Calculated properties

Crystal; Space group; System; Method; Remark; Substitutional energy [eV]
orthorhombic Ga₄NAs₃; Amm2; Zn-for-Ga substitution (next to 2 N), 1-in-16 replacement; LDA; doubtful: it includes the strain energy of another functional's geometry; 0.12
monoclinic Hf₃ZrC₃N; Cm; S-for-N substitution (next to 3 Hf and 3 Zr), 1-in-6 replacement; r2SCAN; doubtful; 1.58